Calculated properties

formula  space group  case  functional  remark  result
(11-20) Cd1 Hg3 Se2 Te2 surface  R3m, #160  8.9 Å film  HSE12  doubtful: it includes the strain energy of another functional's geometry  specific surface energy 0.15 J m-2
Nb7V  I4/mmm  -  HSEsol  -  density of states within about 0.4 eV of the Fermi energy 1.230 states/eV per atom
Ge5S2SeTe2  P1  -  PBEsol  -  unit-cell parameter a 3.955 angstrom; lattice parameter b 4.135 angstrom; cell length c 14.53 angstrom
C3 Ta2 Ti1  Pmmm, #47  neutral Ta on the Ti site, 48-atom cell  r2SCAN  -  density of states within about 0.4 eV of the Fermi energy 0.303 states/eV per atom
HfZr4N  P-1  (110) surface, 11.1 Å film  PBEsol  -  density of states within about 0.2 eV of the Fermi energy 0.997 states/eV per atom
SrCaTe4  P4/nbm  (100) surface, 6.8 Å film  LDA  doubtful: it includes the strain energy of another functional's geometry  specific surface energy 0.57 J m-2
Ge1 N4 Si2  Pm, #6  -  r2SCAN  -  mean Ge–neighbor distance (4 nearest neighbors) 1.822 angstrom
(11-20) As2 Hg1 surface  P-3m1, #164  11.1 Å film  r2SCAN  doubtful: it includes the strain energy of another functional's geometry  specific surface energy 0.13 J m-2
O6 U1 V2  P-31m, #162  Nb substitutional on vanadium, 16.7% Nb  HSE06  doubtful  density of states within about 0.4 eV of the Fermi energy 0.121 states/eV per atom; spin polarization near the Fermi level 100 %
C4 Hf1 Si2 Ta1  P3m1, #156  -  PET-OMat-S (machine-learned potential)  without LO-TO splitting  highest phonon wavenumber at q = 0 (without LO–TO splitting) 772 1/cm
Bi1 I6 Na2 Tl1  R3, #146  neutral vacant I site (site 2 of 2), 30-atom cell, from the pure elements  r2SCAN  -  formation energy 1.98 eV
chalcopyrite silver indium ditelluride  -  Bi substitutional on In, 1 in 10  LDA  doubtful: it includes the strain energy of another functional's geometry  substitution energy E_sub 1.11 eV
AuSnAs  C2  -  HSE06  doubtful: the gap is so narrow that the bands may be inverted  direction-averaged hole mass mh (harmonic mean) 0.201 m_0
Hg4 Mg1 S1 Se2 Te2  Pm, #6  -  PET-MAD-S 1.6 (machine-learned potential)  -  bulk modulus B 43 GPa
(311) L12 Pt3Al surface  -  4.7 Å film  HSE06  doubtful: it includes the strain energy of another functional's geometry  specific surface energy 1.97 J m-2
(101) Ag1 Ge2 Hf1 surface  P4/nmm, #129  3.6 Å film  HSE06  -  calculated Eg 0.00 eV
Al1 As2 In3 Sb2  P1, #1  neutral Sb on the In site (site 2 of 3), 32-atom cell, from the pure elements  PET-OMat-S (machine-learned potential)  -  formation energy 1.29 eV
Ag4 Ti1  I4/m, #87  -  PBEsol  -  GH 47.60 GPa; Hill Young's modulus EH 127.4 GPa; elastic stiffness coefficient c11 176.1 GPa; elastic stiffness coefficient c12 95.63 GPa; elastic stiffness coefficient c13 119.4 GPa; elastic stiffness coefficient c33 158.5 GPa
Mo2 Nb2 P7 Ta3  P3m1, #156  neutral vacant P site (site 6 of 7), 42-atom cell  PBEsol  -  density of states within about 0.4 eV of the Fermi energy 0.434 states/eV per atom
(110) Mg1 Pt2 Y1 surface  P4/mmm, #123  7.3 Å film  HSE06  -  calculated Eg 0.00 eV
Ba3 Cu4 P4  P-3m1, #164  Zr substitutional on Ba (site 2 of 2), 1 in 9  HSE06  -  density of states within about 0.4 eV of the Fermi energy 0.273 states/eV per atom
Cu2 Pt3  R-3m, #166  neutral vacant Cu site, 35-atom cell, Cu-rich  PET-MAD-S 1.6 (machine-learned potential)  -  formation energy 1.25 eV
(11-20) K1 Sc1 Se2 surface  R3m, #160  9.8 Å film  PBEsol  -  calculated Eg^dir 1.371 eV
L12 CrPt3  Pm-3m, #221  Sb substitutional on Cr, 1 in 8  r²SCAN+rVV10  -  density of states within about 0.4 eV of the Fermi energy 1.032 states/eV per atom; spin polarization near the Fermi level 49.69 %; largest on-site spin moment 3.235 Bohr magnetons